First-principles data

[LAK] TaNbAs2P2 in Cm, #8 (remark: doubtful: it includes the strain energy of another functional's geometry): alloy formation enthalpy from the Cm parent compounds NbAsP and TaAsP = -1.692 meV atom⁻¹